{"compound": "rhombohedral scandium aluminate", "space_group": "R32", "method": "optB88-vdW", "calculated energy band gap [eV]": 4.38}